According to r2SCAN+rVV10, amorphous indium-arsenic-selenium (17 at.% In, 48 at.% As and 35 at.% Se) (remark: a learned potential made the glass) has a density of 5.098 g/cm³, a Young's modulus of 26.2 GPa, a mean coordination of 3.16, a mean bond length of 2.583 Å and a formation energy of -0.167 eV/atom. At the r2SCAN+rVV10 level, amorphous Al₂₂.₇Ti₉.₆La₄.₂Sr₁.₉O₆₁.₅ (remark: a learned potential made the glass) shows a density of 3.781 g/cm³, a Young's modulus of 119 GPa, a mean coordination of the cations of 5.14, a mean bond length of 2.004 Å and a formation energy of -3.32 eV/atom. According to r2SCAN+rVV10, amorphous B₂₄.₂Mg₈.₉Si₇.₃O₅₉.₇ (remark: a learned potential made the glass) has a density of 2.197 g/cm³, a Young's modulus of 46.5 GPa, a mean coordination of the cations of 3.60, a mean bond length of 1.616 Å and a formation energy of -2.69 eV/atom. According to r²SCAN, amorphous iron-yttrium-cobalt (67 at.% Fe, 21 at.% Y and 12 at.% Co) (remark: a learned potential made the glass) has a density of 6.566 g/cm³, a mean coordination of 12.1, a mean bond length of 2.778 Å and a formation energy of 0.0865 eV/atom. At the r2SCAN+rVV10 level, amorphous Al₁₇.₈Si₁₀.₂Hf₈.₃O₆₃.₇ (remark: a learned potential made the glass) shows a density of 4.479 g/cm³, a Young's modulus of 123 GPa, a mean coordination of the cations of 4.81, a mean bond length of 1.862 Å and a formation energy of -3.24 eV/atom. According to r2SCAN+rVV10, amorphous germanium-tellurium-selenium (50 at.% Ge, 21 at.% Te and 29 at.% Se) (remark: a learned potential made the glass) has a density of 5.109 g/cm³, a Young's modulus of 29.3 GPa, a mean coordination of 3.00, a mean bond length of 2.580 Å and a formation energy of -0.0374 eV/atom. According to r2SCAN+rVV10, amorphous Y₂₆.₁Hf₉.₇Si₃.₁O₅₃.₈N₇.₃ (remark: a learned potential made the glass) has a density of 6.064 g/cm³, a Young's modulus of 107 GPa, a mean coordination of the cations of 5.91, a mean bond length of 2.221 Å and a formation energy of -3.48 eV/atom. At the r²SCAN level, amorphous cobalt-iron-boron (56 at.% Co, 23 at.% Fe and 21 at.% B) (remark: a learned potential made the glass) shows a density of 8.017 g/cm³, a mean coordination of 12.1, a mean bond length of 2.416 Å and a formation energy of 0.0143 eV/atom. According to r²SCAN, amorphous cobalt-boron-phosphorus (60 at.% Co, 18 at.% B and 22 at.% P) (remark: a learned potential made the glass) has a density of 7.330 g/cm³, a mean coordination of 10.8, a mean bond length of 2.361 Å and a formation energy of -0.162 eV/atom. According to r2SCAN+rVV10, amorphous Sn42In27Zn25Ga6 oxide (remark: a learned potential made the glass) has a density of 6.434 g/cm³, a Young's modulus of 112 GPa, a mean coordination of the cations of 5.40, a mean bond length of 2.071 Å and a formation energy of -1.75 eV/atom. At the r2SCAN+rVV10 level, amorphous Hf62Si19Y13La6 oxide (remark: a learned potential made the glass) shows a density of 7.421 g/cm³, a Young's modulus of 125 GPa, a mean coordination of the cations of 6.00, a mean bond length of 2.106 Å and a formation energy of -3.61 eV/atom. According to r2SCAN+rVV10, amorphous Si₃₂.₅Ca₃.₂O₅₆.₆N₇.₇ (remark: a learned potential made the glass) has a density of 2.460 g/cm³, a Young's modulus of 82.8 GPa, a mean coordination of the cations of 4.12, a mean bond length of 1.738 Å and a formation energy of -2.72 eV/atom.